| compound | system | method | remark | result |
|---|---|---|---|---|
| amorphous GaZnO_x (Ga/Zn = 1/1) | O atom (bonded to 2 Ga and 2 Zn; 3.05 Å from the defect) at an O vacancy (charge 0; the missing O was bonded to 1 Ga and 2 Zn; nearest metals Ga at 1.4 Å, Zn at 1.5 Å, Zn at 1.8 Å, Ga at 3.3 Å and Ga at 3.4 Å) | HSE06 on r²SCAN geometries | such values missed their lab check; a learned potential made the glass | quadrupole coupling C_Q of ¹⁷O -3.33 MHz |
| amorphous InGaO_x (In/Ga = 1/5) | O atom (bonded to 1 In and 2 Ga; to 1 In and 1 Ga without the defect; 3.83 Å from the defect) at interstitial H (charge -1; as a hydroxyl; nearest metals Ga at 2.6 Å, In at 2.7 Å, Ga at 2.8 Å, Ga at 2.9 Å and Ga at 3.2 Å) | LAK on r²SCAN geometries | such values missed their lab check; a learned potential made the glass; metals trap two of the electrons, and in HSE06 such forms are almost never as stable as charge +1; includes a lasting rearrangement of the glass | quadrupole coupling C_Q of ¹⁷O 5.50 MHz |
| amorphous In-Ga-Zn oxide (In:Ga:Zn = 2:3:1) | O atom (bonded to 2 In, 1 Ga and 1 Zn at 1.93 to 2.19 Å), defect-free, quenched sample 3 | LAK on r²SCAN geometries | such values missed their lab check; a learned potential made the glass | quadrupole coupling C_Q of ¹⁷O -2.60 MHz |
| amorphous Ga-Zn oxide (Ga:Zn = 2:1) | O atom (bonded to 2 Ga and 1 Zn; 3.42 Å from the defect) at interstitial H (charge -1; as a hydroxyl; nearest metals Ga at 2.4 Å, Ga at 2.4 Å, Ga at 2.7 Å, Zn at 2.8 Å and Ga at 3.1 Å) | DFT-r2SCAN | such values missed their lab check; a learned potential made the glass; metals trap two of the electrons; includes a lasting rearrangement of the glass | quadrupole coupling C_Q of ¹⁷O 4.25 MHz; field-gradient asymmetry η 0.23 |